DFT results

Q: What does TASK give for Ag<sub>2</sub>GeSTe<sub>2</sub> (Cmc2<sub>1</sub>) (+1.6% uniaxial strain along [100])?
A: The median of the optical transition energies is 3.874 eV.

Task: estimate the PBEsol result for MgK2SiTeSe3 (Cm).
Answer: median of the optical transition energies 5.348 eV

Task: estimate the r2SCAN result for TlAuI<sub>4</sub> (C2/m) (at 0.5 GPa).
Answer: median of the optical transition energies 2.392 eV

Q: What does SCAN give for ZnGa2S2TeSe (P1) (+1.6% uniaxial strain along [001])?
A: The median of the optical transition energies is 5.395 eV.

Q: What does r2SCAN+rVV10 give for cubic perovskite CsCdF3 (Pm-3m)?
A: The median of the optical transition energies is 13.68 eV.

Task: estimate the r2SCAN result for HfSeTe (I2<sub>1</sub>2<sub>1</sub>2<sub>1</sub>).
Answer: median of the optical transition energies 4.366 eV

Q: What does HSE06 give for calcium chromate (Imma)?
A: The median of the optical transition energies is 7.604 eV.

Q: What does v2-sregTM give for ordered Cd<sub>0.75</sub>Hg<sub>0.25</sub>S (Amm2)?
A: The median of the optical transition energies is 5.197 eV.

Task: estimate the PBEsol result for VRb<sub>2</sub>SeCl<sub>5</sub> (I4mm) (on the lattice of Rb2NbSeCl5).
Answer: median of the optical transition energies 3.566 eV

Task: estimate the r2SCAN result for AgLaBaSe<sub>3</sub> (P2<sub>1</sub>/m).
Answer: median of the optical transition energies 5.447 eV

Task: estimate the r2SCAN result for tetragonal perovskite strontium stannate.
Answer: median of the optical transition energies 9.525 eV

Task: estimate the rev-vdW-DF2 result for NiN<sub>4</sub>H<sub>6</sub>O<sub>4</sub> (C2/m) (at 6 GPa).
Answer: median of the optical transition energies 4.910 eV